Computed values

unsupported (001) nanosheet comprising 6 cationic layers of orthorhombic Pca21-ZrO2, polar c axis, 1 H2O adsorbed on each surface per 27 Å² cell, surfaces labeled by the as-cut polarization; HSE06 on r²SCAN+rVV10 geometries (remark: the same calculation in r2SCAN+rVV10 missed its lab check; the film left that phase as it relaxed, and what it became depends on the search; rough, as the bare film leaves this phase); ΔE_ads per H2O vs. the bare slab (exothermic if negative) -1.484 eV
unsupported 8-cation-layer Hf0.5Zr0.5O2 (110) slab cleaved from the tetragonal P42/nmc phase, 2 O replaced (2 F for each) per 26 Å² surface cell per side, layer-by-layer Hf/Zr ordering, indices of the 3.6 × 3.6 × 5.2 Å bulk cell; one-shot HSE06 on r²SCAN+rVV10 orbitals and geometries (remark: not checked against measurements; the bare film is only metastable; it may have no barrier to the lower form; only metastable); E_sub per substitution of 2 F for one O on the pristine slab, using HF and producing H2O (negative when energetically favoured) -2.489 eV; change in ionization potential relative to the bare film (from the bulk VBM, averaged over both surfaces) 0.24 eV